First-principles data

- amorphous In-Ga-Zn-O (In:Ga:Zn = 2:3:1), In atom (bonded to 6 O; 3.65 Å from the defect) at an O vacancy holding one H (charge -1; as H on metal; the missing O was bonded to 1 In and 2 Ga; nearest metals Ga at 1.7 Å, In at 1.8 Å, Ga at 2.1 Å, Ga at 3.0 Å and Ga at 3.5 Å): LAK on r2SCAN geometries (remark: such values missed their lab check, which had only other elements; a learned potential made the glass; the structure isn't a minimum in HSE06; metals trap two of the electrons, and in HSE06 such forms are almost never as stable as charge +1; includes a lasting rearrangement of the glass) ¹¹⁵In quadrupole coupling C_Q (eQV_zz/h) 204 MHz
- α-cristobalite SiO2(101) with 2.4 OSiMe3 and 2.4 OH per nm², one impact of a neutral 25 eV Ar atom, incident along the normal, on a line that passes 1.79 Å from H 0.4 Å above the top and 1.19 Å from H 0.1 Å below the top, slab at 0 K, at the moment of the greatest force on the projectile: RPBE on r2SCAN geometries (remark: not checked against measurements; one trajectory, not a mean) potential energy change ΔE_pot from the resting slab and far-off projectile 14.63 eV
- β-Si3N4(0001) with 6.0 OH and 6.0 NH per nm², C atom (in C8H25HfN4; bonded to 3 H and N; C-N 1.48 Å; one of 2 alike) of reacted Hf(NMe2)4 (turned into C8H25HfN4 (with H from the slab, on O)), coverage 0.67 per nm²: HSE06 ΔSCF on r2SCAN+rVV10 geometries (remark: not checked against measurements; the surface is metastable, as it has a lower form; other products may be lower) C 1s CLS referenced to C bonded to 3 H and N in free Hf(NMe2)4, average of 8 like atoms 0.53 eV
- surface reaction CH2CH(CH2)O_ads → CH2CH(CH)O_ads + H_ads on single-crystal Ir(100): harmonic transition-state theory on rev-vdW-DF2 (remark: this method missed its lab check on barriers) base-10 logarithm of the forward reaction rate constant in s⁻¹ at 200 °C 7.9, base-10 logarithm of the forward reaction rate constant in s⁻¹ at 300 °C 8.8, base-10 logarithm of the forward reaction rate constant in s⁻¹ at 400 °C 9.5, lg(k_rev/s⁻¹) at 300 °C, site-normalised, unit coverages 7.2
- interstitial hydrogen near the GeO2/Ge(001) heterointerface, distance to interface 1 = 5.0 Å, in a-GeO2, CN(O) = 1 at q = +1, CN(O) = 1 at q = -1: hybrid DFT (HSE06) (remark: one site in one model; includes a wider rearrangement of the stack; the H stays a proton, with its electrons on the stack's own atoms; not converged with the cell's size; its depth differs with its charge; this method missed its lab check) effective Hubbard correlation energy U of the defect at charge 0 -0.01 eV
- fluorinated monoclinic HfO2(-111), with 18.3 F per nm², surface F atom (bonded to Hf, and to Al of the adsorbate; 0.5 Å below the adsorbate-free surface's top heavy atom) beside intact adsorbed AlMe2Cl, coverage 0.76 per nm²: HSE06 ΔSCF on r2SCAN+rVV10 geometries (remark: its lab check passed, but had no case like this; the surface is metastable, as it has a lower form; a bond of the surface opens) F 1s core ionization energy (relative to the vacuum level of the surface with no adsorbate, calibrated using one experimental peak) 692.67 eV
- gas-phase dissociative electron attachment e⁻ + InCl2(iPr-amd) → InCl2⁻ + iPr-amd, iPr-amd: N,N'-diisopropylacetamidinato: B2GP-PLYP-D3(BJ)//ωB97X-D3(BJ) (remark: not checked against measurements) thermodynamic threshold (T = 0 K) 0.52 eV
- substitutional Ga on the Ti site in amorphous TiN, avg. over sites: DFT (r2SCAN) (remark: not checked against measurements; a learned potential made the glass; sites were chosen for an easy hop of the host's atom) defect-pair binding energy with a neighbouring V_Ti (positive: attractive, negative: repulsive) 0.18 eV, vacancy-mediated migration barrier into an adjacent Ti vacancy 0.34 eV, vacancy-hop activation energy relative to Ti self-diffusion (migration barrier difference minus binding energy) -1.17 eV
- amorphous In-Zn oxide (In:Zn = 2:1), O atom (neighbours In at 2.14 Å (which has 5 O), In at 2.16 Å (5 O), In at 2.30 Å (6 O), In at 2.33 Å (6 O)), defect-free, quenched sample 7, 1 eV broadening, energy scale calibrated to ZnO's measured peak: LAK with a full core hole on r2SCAN geometries (remark: such values missed their lab check; a learned potential made the glass) rising-edge energy at 0.25 Mb in the O K-edge absorption spectrum 531.46 eV, center of mass of the O K-edge XAS spectrum between 528 and 548 eV 538.00 eV, X-ray absorption peak energy Ep (O K edge, 1st of 2 peaks) 533.1 eV, photon energy of O K-edge absorption peak 2 of 2 537.2 eV
- clean rutile GeO2(110) surface, etch step SF4(g) → F (on 1 Ge) + SF3 (on 1 O) (SF4 breaking its S-F bond), 1.07 nm² supercell: RPBE//r2SCAN+rVV10 (remark: not checked against measurements; sensitive to the slab's thickness) reaction energy from separated reactants to product -0.51 eV
- BH3* + I* → BH2* + HI* over Mo(321) at an I precoverage of 6.3 per nm², 1.11 nm² surface supercell: harmonic transition-state theory on r2SCAN+rVV10//rev-vdW-DF2 (remark: the same calculation in rev-vdW-DF2 missed its lab check on clean surfaces' barriers; an adsorbed state may be short-lived; the barrier may be too high, as the path starts above the reactants' lowest state; the layer rearranges into a higher form than its reference, and a lower one may exist) lg(k_rev/s⁻¹) at 300 °C, site-normalised, unit coverages 4.7
- tungsten (Im-3m), ordered substitutional alloy with Pd occupying 1/16 of the W sites, neutral W15Pd supercell, space group Pm-3m, uniaxial tension along [100], transverse stresses relaxed: DFT (r2SCAN) ΔV/V0 at 1% tensile strain 0.4 %, ΔV/V0 at 2.5% tensile strain 0.9 %, ΔV/V0 at 5% tensile strain 1.9 %, ΔV/V0 at 7.5% tensile strain 2.7 %, ΔV/V0 at 10% tensile strain 3.3 %, ΔV/V0 at 12.5% tensile strain 3.7 %
- reaction Zr(CH3)2Cp2* → Zr(CH3)Cp2* + CH3* on Al-terminated D023-ZrAl3(110): rev-vdW-DF2 (remark: this method missed its lab check; the barrier may be too low, as DFT didn't follow the whole path; the barrier may be far too high, as the path may not begin at the reactant's lowest pose) activation energy (Ea) relative to the adsorbed reactant state 0.63 eV, transition-state energy referenced to the vapour-phase reactant -0.12 eV
- 2H-MoSe2 (P63/mmc) with Re on 4.17% of the Mo sites (6.7×10²⁰ cm⁻³), bulk layered crystal, periodic array of neutral dopants, at the undoped r2SCAN+rVV10 lattice: r2SCAN on r2SCAN+rVV10 geometries (remark: the same calculation in HSE06 missed its lab check) spin-orbit correction to the optical effective mass m*_opt in a rigid-band model of the pristine host at equal electron density 0.0 %
- Pca2₁ HfO2 with 12.5% Gd on cation sites, compensated by vacancies on 3.12% of O sites, (111) layer strained biaxially by 0%, random alloy modelled by a single Hf28Gd4O62 SQS, no domain walls, long axis as 1 and polarization direction as 3, fluorite taken as the nonpolar reference: DFT (PBEsol) (remark: not checked against measurements) C11 320 GPa, C22 366 GPa, C33 368 GPa, C23 129 GPa, C13 111 GPa, C12 140 GPa
- cubic copper (Fm-3m), (100) cleavage through a layer of substitutional Ir on Cu sites, 3.92 Ir atoms/nm² (1 per 4 primitive in-plane cells), charge-neutral supercell, cleavage plane between atomic layers 1.79 Å apart, Ir in the crystal prior to cleavage: DFT (r2SCAN) (remark: estimated from the stress that remains) expansion perpendicular to the sheet 0.09 Å